Calculated properties

Formula	Space group	Case	Functional	Result
Na4SiGeO6	Cm	superlattice with 1/1 periodicity	SOGGA	average ε_∞ 2.595; direction-averaged n(0) 1.611
LaFeGe	P4/nmm	-	AM05	calculated bandgap energy 0.00 eV
Sn2AlY2	Immm	-	HSE06	density of states N(E) averaged over approximately E_F ± 0.4 eV 0.430 states/eV per atom
FeAgCl3I	P1	-	HSE06	calculated bandgap energy 2.40 eV
PbAt2	-	sheet	r²SCAN+rVV10	electron affinity χ 3.72 eV
Sn3Pb3SeSTe4	Pm	1 + 1 superlattice	BEEF-vdW	formation energy -0.41 eV per atom
GaKOTe	Pmm2	-	r2SCAN	calculated bandgap energy 0.00 eV
Ba2Cu2AsSb	Pmma	-	r2SCAN	density ρ 6.081 g/cm³; average distance from each atom to its closest neighbor 2.834 Å; a-axis length 9.451 Å; lattice constant b 4.465 Å; c lattice constant 7.746 Å; average distance between Ba and its 12 nearest neighbours 3.499 Å